Simulation summary

Na3ReO4 (space group I-42m)
functional: r²SCAN
average electron effective mass: 2.77 m_0

HgCu2SiSeS3 (space group Cm)
functional: HSE
average electron effective mass: 0.19 m_0

Ba2CdAl2O6 (space group C2/m)
functional: r2SCAN+D3(BJ)-ATM
average electron effective mass: 0.37 m_0

CaAgSb (calcium silver antimonide) (space group F-43m)
functional: r²SCAN
average electron effective mass: 0.39 m_0

ordered BeSe0.4Te0.6 (space group I-4m2)
functional: GGA-PBEsol
average electron effective mass: 0.40 m_0

I4BrCl (space group P1)
functional: HSE06+D3(BJ)
remark: doubtful
average electron effective mass: 1.34 m_0

K2CaI4 (potassium calcium iodide) (space group C2/m)
functional: GGA-PBEsol
remark: doubtful
average electron effective mass: 0.70 m_0

Mg2CdZnSe4 (space group P-42m)
functional: r2SCAN+D3(BJ)-ATM
average electron effective mass: 0.17 m_0

Li4NCl (space group R-3m), (0001) plane strained biaxially by -0.5%
functional: GLLB-SC
average electron effective mass: 0.49 m_0

CdCu2SiSeTe3 (space group Cm)
functional: BEEF-vdW
remark: doubtful: the gap is so narrow that the bands may be inverted
average electron effective mass: 0.05 m_0

NaIBr6 (space group R-3)
functional: HSE
average electron effective mass: 3.02 m_0

ordered Rb0.5K0.5ZnP (space group P-3m1)
functional: GGA-PBEsol
average electron effective mass: 0.14 m_0